Calculated properties

| Compound | Space group | Case | Functional | γ_surf [J/m2] |
|---|---|---|---|---|
| Cr₂VTe₄ | C2/m, no. 12 | (100)-oriented surface, top layer a half-occupied layer of V, then Te | DFT (r2SCAN) | 0.6 |